Calculated properties

According to r2SCAN, V9Te8 (space group Pm) has a formation enthalpy of -0.53 eV per atom.

At the r2SCAN level, Rb2B10O14(OH)4·H2O (space group P-1) shows a mass density of 2.45 g/cm^3, a decomposition energy (negative if stable) of -2 meV per atom and a cohesive energy Ec of 5.78 eV per atom.

At the HSE06 level, GaSiSe (space group R-3m) shows a computed energy gap of 1.56 eV.

According to r2SCAN, BaAgAl4Si2 (space group R-3m) has a bulk modulus K of 69 GPa.

At the r2SCAN level, Y2CF2 (space group P-3m1) shows a mass density of 5.15 g/cm^3 and a cohesive energy Ec of 6.23 eV per atom.

At the HSE06 level, WOsSi (space group F-43m) shows a computed energy gap of 0.00 eV.

At the PBEsol level, Li3Ta8Ir8Al3Sn5 (space group Pmm2) shows a mass density of 13.18 g/cm^3 and a decomposition energy (negative if stable) of 15 meV per atom.

According to r2SCAN, NaSc2Al7C7 (space group P-6m2) has a magnetic moment of 0.00 Bohr magnetons per atom.

Experiment gives Co3Pt (hexagonal, P63/mmc) a saturation magnetisation of 1.382 T. According to r2SCAN, Co3Pt (space group Pmma) has a maximum local moment m_max of 2.13 μB, a saturation magnetization of 1.50 T, a magnitude of the spin polarisation P at the Fermi energy of 68 % and an energy by which FM order is favored over the best competing order of 42 meV per magnetic atom.

According to r2SCAN, Hg3Zn7Si10As20 (space group C2) has a V/N of 22.2 Å3/atom.

Experiment gives Ni(IO3)2 (phase not stated) a formation enthalpy of -489.1 kJ/mol (298 K). According to r2SCAN+U, Ni(IO3)2 (space group P3) has a formation enthalpy of -0.60 eV per atom.

According to r2SCAN+rVV10, a (001)-oriented surface of CuPd2WTe4 (space group P-42m) has a γ_surf of 0.55 J/m2.

According to r2SCAN, Y2FeIr5B2 (space group P4/mbm) has a bulk modulus K of 221 GPa.

At the r2SCAN level, Ni5RuPt4 (space group Cmmm) shows a formation enthalpy of -0.06 eV per atom.

According to r2SCAN+rVV10, Pd29Se4 (space group P-42m) (remark: the magnetic order is undecided) has a maximum local moment m_max of 0.46 μB, a saturation magnetization of 0.16 T, a magnitude of the spin polarisation P at the Fermi energy of 56 % and an energy by which FM order is favored over the best competing order of 0.0 meV per magnetic atom.

According to r2SCAN, Rb6BaCa4Zr3O14 (space group C2/m) has a formation enthalpy of -2.81 eV per atom.